Calculated properties

| compound | symmetry | case | theory | remark | m_e* [m_e] |
|---|---|---|---|---|---|
| CdMg2S2Se | Cm | - | WC | - | 0.18 |
| Cs3SbTe3 | R3m | - | TASK | - | 0.61 |
| LiZrPtGa | F-43m | - | HSE06 | - | 1.48 |
| In4Se3S | P1, No. 1 | - | LDA | - | 0.23 |
| LaInZnTe3 | P21/m | - | PBEsol | - | 0.21 |
| In2Se3S2 | Cm, No. 8 | - | LDA | - | 0.19 |
| Th2S2SeH2 | R-3m, No. 166 | sheet, 1L nanosheet | rVV10 | - | 0.71 |
| SnZnSSe | P3m1, No. 156 | sheet, 2 monolayers | r²SCAN+rVV10 | doubtful | 0.58 |
| CsCdTlCl6 (cesium cadmium thallium chloride) | P312, No. 149 | - | HISS | - | 1.07 |
| HfSnGe2O8 | Cmmm, No. 65 | - | r²SCAN | - | 0.30 |
| Ga3PAsSb | Cmc21, No. 36 | - | TASK | - | 0.18 |
| cesium tetrafluoroarsenate(III) | C2, No. 5 | - | r²SCAN-L | - | 1.45 |
| RbKN6 (rubidium potassium nitride) | I422, No. 97 | - | v2-sregTM | - | 1.13 |
| MgLaInSiO6 | I-4 | - | r²SCAN | - | 0.46 |
| Ba4AuPTeS | Pm, No. 6 | - | PBEsol | doubtful: the gap is so narrow that the bands may be inverted | 1.12 |
| GeBiSbTe4 | C2/m, No. 12 | - | GLLB-SC | - | 0.12 |
| SnSi3O8 | P-4m2, No. 115 | - | PBEsol | - | 0.74 |
| MgAs3P | Pc, No. 7 | - | r²SCAN+rVV10 | - | 0.33 |
| LiAgHgSnS3Te | P1, No. 1 | - | HSE06 | - | 0.18 |
| Ca4Al3GaO10 | Cm | - | PBEsol | - | 0.44 |
| FrAlPo2 | C2/c | - | HLE16 | doubtful | 0.84 |
| La2YGa3N6 (lanthanum yttrium gallium nitride) | C2, No. 5 | - | r²SCAN | - | 0.75 |
| CaAl2B2O7 | R-3c, No. 167 | - | PBEsol | - | 0.54 |
| RbNa2TaSe4 (rubidium sodium tantalum selenide) | I-42m, No. 121 | - | r²SCAN | - | 1.04 |
| Mg2AlIn3Te8 (magnesium aluminum indium telluride) | C2, No. 5 | - | WC | - | 0.14 |
| tungstenite (tungsten disulfide) | P63/mmc, No. 194 | - | r²SCAN+D3(BJ) | doubtful | 0.53 |
| BiSbTe3 | Pmn21, No. 31 | - | rVV10 | - | 0.10 |
| Mg2Al2Se3Te2 | P-3m1, No. 164 | sheet, 2 monolayers | HSE06+D3 | - | 0.27 |
| ZnGeSbP | I212121, No. 24 | - | mBEEF | - | 0.05 |
| Al2Ga3P2As3 | Cm | - | WC | doubtful | 0.11 |
| Ba2Mg2SiGe | Pmc21, No. 26 | - | mBEEF | - | 2.03 |
| Y2Sc2Cu4O4Te3Se | I4mm, No. 107 | - | PBEsol | - | 1.20 |